MACE-MPA-0 (machine-learned potential) predicts that GdAgOTe (P4/nmm) has a cell volume per atom of 21.2 Å^3/atom. DFT-LDA predicts that WPt5 (P4/mmm) (at 8 GPa) has a N(E) within ~0.2 eV of E_F of 1.172 states/eV per atom. GGA-PBEsol gives CaYSe2 (R-3m) an elastic-constant Debye temperature T_D of 331.2 K. GGA-PBEsol predicts that Pd2Sn3Pb (Pn-3m) (remark: without LO-TO splitting) has a top zone-centre optical mode of 155 cm⁻¹.